Calculated properties

1. Ta₄As₃P₅ (space group P1, #1): LAK (remark: doubtful: it includes the strain energy of another functional's geometry) formation energy referenced to the C2/m phases of TaAs₂ and TaP₂ 15.33 meV per atom
2. Ta4As5P3 (space group P1): LDA formation energy referenced to the C2/m phases of TaAs₂ and TaP₂ 13.13 meV per atom